{"formula": "LaAgZn2", "sg": "Pnma", "xc": "PET-OMAD-S (machine-learned potential)", "remark": "without LO-TO splitting", "ω_max(Γ) [cm^-1]": 199}
{"formula": "SnPt3S8", "sg": "P2/m", "case": "sheet, 2 layers", "xc": "rVV10", "cleavage energy Ecl [J/m2]": 0.5}
{"formula": "BaNa2Se4Si", "sg": "No. 121", "xc": "DFT-HSE06", "formation energy per atom [eV atom⁻¹]": -1.3}
{"formula": "Co2La", "sg": "No. 191", "case": "(11-20) slab, d_slab = 3.9 Å", "xc": "AM05", "mean density of states in a window of roughly ±0.2 eV centred on EF [states/eV per atom]": 1.705, "spin polarisation in the vicinity of the Fermi level [%]": -65.92, "largest atomic spin magnetic moment [μB]": 1.261}
{"formula": "MoV2", "sg": "No. 227", "xc": "rSCAN", "mean density of states in a window of roughly ±0.4 eV centred on EF [states/eV per atom]": 0.753}
{"formula": "ullmannite-type IrSbSe", "xc": "DFT-PBEsol", "remark": "doubtful: two programs disagree under PBEsol", "k (589 nm)": 1.596}
{"formula": "Rh2W", "sg": "No. 62", "xc": "DFT-PBEsol", "formation energy per atom [eV atom⁻¹]": -0.3}
{"formula": "double perovskite In2MnNiO6", "case": "(010) slab, d_slab = 5.3 Å", "xc": "DFT-HSE06", "CBM depth below vacuum [eV]": 4.6}
{"formula": "Fe2GeMn", "case": "(110)-cut slab, ≈8-Å-thick layer", "xc": "DFT-r2SCAN", "magnetization M [Bohr magnetons per atom]": 2.0}
{"formula": "GeTe4Ti", "sg": "No. 36", "case": "ultrathin sheet, 2-layer slab", "xc": "r²SCAN+rVV10+SOC", "E_vac − E_VBM [eV]": 4.6}
{"formula": "NbTi5Si6", "sg": "Immm", "case": "neutral C interstitial, 24-atom cell, from the pure elements", "xc": "DFT-PBEsol", "defect formation energy [eV]": 1.8}
{"formula": "PtSi2Y3Zn3", "sg": "No. 189", "case": "(10-10) slab, d_slab = 17.6 Å", "xc": "DFT-PBEsol", "mean density of states in a window of roughly ±0.2 eV centred on EF [states/eV per atom]": 0.434}
{"formula": "GeSSe5Sn2", "sg": "No. 156", "case": "Si dopant on a Sn site (site 1 of 2), site fraction 1/8", "xc": "r²SCAN+D3(BJ)", "calculated width of the largest electronic gap close to EF [eV]": 0.228, "calculated highest occupied to lowest unoccupied eigenvalue gap [eV]": 0.228}
{"formula": "Au3Sn2Sr", "sg": "No. 12", "case": "(110) slab, d_slab = 9.2 Å", "xc": "DFT-HSE06", "calculated bandgap [eV]": 0.0}
{"formula": "CoGeV", "sg": "No. 62", "case": "(100) slab, d_slab = 6.0 Å", "xc": "DFT-PBEsol", "work function φ [eV]": 3.7}
{"formula": "Ag3Cu2Y6Zn", "sg": "No. 107", "xc": "DFT-PBEsol", "remark": "doubtful: the k-mesh, or the interpolation on it, may be too coarse", "mixing energy relative to Y3CuZn2 and Y3CuAg2 in the P4/mmm structure [meV/atom]": 1.808}